DFT results

At the r2SCAN level, Tl₂NpTa₃O₁₂ (thallium neptunium tantalum oxide) (#166) shows an E_f of -2.6 eV atom⁻¹.
According to r2SCAN, Ti₇P₄ (titanium phosphide) (#12) has a magnetization M of 0.0 μB per atom.
According to r2SCAN, Sr₅Au₂ intermetallic (#15) has a DOS at E_F of 0.82 per eV per atom.
According to r2SCAN, YSc(BO₃)₂ (#148) has an absolute value of eQV_zz/h at the oxygen nucleus of 3.44 MHz and a position of the highest-frequency peak in the oxygen NQR spectrum of 0.921 MHz.
According to r2SCAN+rVV10, SrRuGe (strontium ruthenium germanide) (#129) has an interband part of Im ε(ω) at a photon energy of 3 eV of 10 and an interband part of Im ε(ω) at a photon energy of 5 eV of 7.1.
At the r2SCAN+rVV10 level, BiTe2Br4 (P-1) shows a second-order elastic constant C11 of 21.9 GPa, a second-order elastic constant C12 of 11.9 GPa, a second-order elastic constant C13 of 15.7 GPa, a second-order elastic constant C22 of 24.0 GPa, a second-order elastic constant C23 of 15.3 GPa and a second-order elastic constant C33 of 27.1 GPa.
At the r2SCAN+rVV10 level, CdGa₂Se₃S (#1) shows a splitting of the top two valence bands of 0.00 eV.
At the r2SCAN+rVV10 level, Se₂F (#1) shows a cell volume per atom of 20 Å³ per atom.
According to r2SCAN, Ca₅Zn₂Sb (calcium zinc antimonide) (#140) has an occupation n_3d per Zn atom of 10, an occupied Zn 3d band center relative to the Fermi level of -7.24 eV, an occupation n_5s per Sb atom of 1.8, an occupied Sb 5s band center relative to the Fermi level of -9.51 eV, an occupation n_5p per Sb atom of 4.9 and an occupied Sb 5p band center relative to the Fermi level of -2.70 eV.
According to r2SCAN, Ni₂PtSn₄ intermetallic (#166) has a density of states at the Fermi level with spin-orbit coupling of 0.31 per eV per atom.
According to r2SCAN+U, NiPdO₃ (nickel palladium oxide) (#15) has a shortest Ni–O distance of 1.89 angstrom and a shortest Pd–O distance of 1.96 angstrom.
At the r2SCAN level, Ca₂IrCuN (calcium iridium copper nitride) (#123) shows a density of states at the Fermi level with spin-orbit coupling of 0.36 per eV per atom and a cohesive energy including spin-orbit coupling of 4.36 eV atom⁻¹.